Computed values

Compound & Symmetry & Method & EFG V$_{zz}$ (Ir) [×10²¹ V/m²] & η of the EFG at Ir & Ir quadrupolar coupling constant C$_Q$ (absolute value) [MHz] & Maximum iridium nuclear quadrupole resonance (NQR) frequency [MHz] \\
\hline
ScNiIrGa & I-4m2 & r2SCAN & 6.02 & 0.00 & 119 & 59.4 \\